DFT results

Q: What does harmonic transition-state theory on optB88-vdW//rev-vdW-DF2 give for H–H bond breaking (H2* → 2 H*) on Ru(10-15) at an acac precoverage of 2.4 per nm² (1.69 nm² cell, acac: acetylacetonate) (remark: the same calculation in rev-vdW-DF2 missed its lab check on clean surfaces' barriers)?
A: The log10 of the backward rate constant in s⁻¹ (300 °C, per site at unit coverages) is 8.0 and the log10 of the reaction probability per collision from the gas (300 °C, if the layer doesn't block it) is 0.0.

Q: What does harmonic transition-state theory on rev-vdW-DF2 give for Rh(hfac)(ads) → Rh(ads) + hfac(ads) on Rh(100) (hfac: hexafluoroacetylacetonate) (remark: this method missed its lab check on barriers)?
A: The log10 of the backward rate constant in s⁻¹ (300 °C, per site at unit coverages) is 8.8.

Task: estimate the harmonic transition-state theory on rev-vdW-DF2 result for the cleavage reaction H2O2(a) → 2 OH(a) on the C6H6-covered Mo(110) facet (1.7 C6H6 per square nanometre) (1.75 nm² cell) (remark: this method missed its lab check on clean surfaces' barriers; no saddle, as the path falls straight to the products; may be too fast, as any rise to the separated fragments isn't counted; a reactant or product has no intact minimum).
Answer: log10 of the backward rate constant in s⁻¹ (300 °C, per site at unit coverages) -29.9

Task: estimate the harmonic transition-state theory on rev-vdW-DF2 result for the reaction Ni(dmap)2* → Ni(CH3N(CH3)CH2C(CH3)O)(dmap)* + H* on Al/Ni-terminated NiAl(110) precovered with 4.9 Al(CH3) per nm² (1.64 nm² cell, dmap: 1-dimethylamino-2-propoxide) (remark: this method missed its lab check on clean surfaces' barriers; close to its periodic image, so may depend on the cell's size; the barrier may be too high, as the path starts above the reactants' lowest state).
Answer: log10 of the backward rate constant in s⁻¹ (300 °C, per site at unit coverages) 8.8

Task: estimate the harmonic transition-state theory on r²SCAN+rVV10//rev-vdW-DF2 result for the reaction Ir(EtCp)(cod)* + O* → Ir(cod)* + cyclo[C(CH2CH3)(O)CHCHCHCH]* on Ir(211) (cod: 1,5-cyclooctadiene) (remark: the same calculation in rev-vdW-DF2 missed its lab check on barriers; the saddle is only one stage's, and another may be higher; the barrier may be far too high, as the path may not begin at the reactant's lowest pose; DFT didn't follow the whole path).
Answer: log10 of the backward rate constant in s⁻¹ (300 °C, per site at unit coverages) -12.6

Task: estimate the harmonic transition-state theory on RPBE//rev-vdW-DF2 result for the decomposition of SiH3Cl* to SiH2Cl* + H* over silicon-terminated tetragonal MoSi2(112) with preadsorbed iodine (5.6 atoms/nm²) (1.24 nm² cell) (remark: the surface itself rearranges; the layer rearranges into a higher form than its reference, and a lower one may exist; an adsorbed state may be short-lived; the search may have missed a lower arrangement of the layer).
Answer: log10 of the backward rate constant in s⁻¹ (300 °C, per site at unit coverages) 4.0

Q: What does harmonic transition-state theory on RPBE//rev-vdW-DF2 give for the reaction SiH3CH3* → CH3* + SiH3* on Ni/Si-terminated NiSi(111) precovered with 1.9 dmap per nm² (1.54 nm² cell, dmap: 1-dimethylamino-2-propoxide) (remark: the layer has a lower arrangement that the search missed; a lower path, on which other bonds change too, may exist)?
A: The log10 of the backward rate constant in s⁻¹ (300 °C, per site at unit coverages) is -19.4 and the log10 of the reaction probability per collision from the gas (300 °C, if the layer doesn't block it) is -28.6.

Q: What does harmonic transition-state theory on r²SCAN+rVV10//rev-vdW-DF2 give for the reaction AlH(CH3)2Cl* + Cu* → Al(CH3)2Cl* + CuH* on Al/Cu-terminated θ-CuAl2(101) (remark: the same calculation in rev-vdW-DF2 missed its lab check on barriers; the saddle has no imaginary mode on a rigid slab)?
A: The log10 of the backward rate constant in s⁻¹ (300 °C, per site at unit coverages) is 8.1.